First-principles data

formula	symmetry	case	experimental value	functional	result
Ca3Ni8Ag	R-3m	-	-	r²SCAN	volume per atom 15.0 A^3/atom
Y3ThP4	Cmmm	-	-	r²SCAN	crystallographic density D<sub>x</sub> 5.49 g/cm^3; energy above the lowest-energy combination of other phases 2 meV atom⁻¹; energy of cohesion 5.83 eV atom⁻¹; electronic DOS g(E<sub>F</sub>) 0.21 per eV per atom
zinc blende Ge<sub>0.5</sub>Si<sub>0.5</sub>	-	-	-	r²SCAN+rVV10	ΔE<sub>f</sub> 0.01 eV atom⁻¹
Ir<sub>3</sub>ScB	Pm-3m	-	-	r²SCAN	magnetic moment 0.00 μB per atom
rock salt YN	-	-	band gap = 1.5 eV	HSE	calculated energy gap 1.08 eV
antiperovskite La3AlN	Pm-3m	(211) surface	-	r²SCAN+rVV10	work function 2.63 eV
Si: silicon with 1 As and 3 Si added, in charge state +2, structure 73aafb	-	-	-	PBEsol	energy relative to the starting structure -0.52 eV
AlCaGeH(0001)	R-3m	-	-	r²SCAN+rVV10	ionization potential (IP) 3.11 eV